r²SCAN run on La2 O11 Te4 (#15) finished: depth of the hole polaron level = 1.57 eV, self-trapping energy EST of a hole = 0.46 eV, O-centered hole polaron level depth = 0.00 eV
r²SCAN run on Ba2LuBiO6 (R-3) finished: depth of the hole polaron level = 0.91 eV, self-trapping energy EST of a hole = 0.229 eV